DFT results

Co2C (space group Pnnm) was studied in optB88-vdW, where its average DOS within approximately ±0.4 eV of the Fermi level equals 1.051 states/eV per atom. Ag8P (space group I4/mmm) was studied in HSE06 hybrid DFT, where its average DOS within approximately ±0.4 eV of the Fermi level equals 0.242 states/eV per atom. CGe2La2Ru2 (space group C2/m) was studied in r2SCAN+SOC, where its average DOS within approximately ±0.4 eV of the Fermi level equals 0.478 states/eV per atom. The neutral Ge_Al defect (next to 6 Al and 8 Co) in Al3Co4Ge (space group Pmmm) (32-atom supercell) was studied in HSEsol, where its average DOS within approximately ±0.4 eV of the Fermi level equals 0.262 states/eV per atom, its spin polarisation of the electronic states near the Fermi level equals 8.27 %, its total spin moment m_s of the cell equals 10.86 Bohr magnetons and its maximum local spin moment equals 0.910 Bohr magnetons.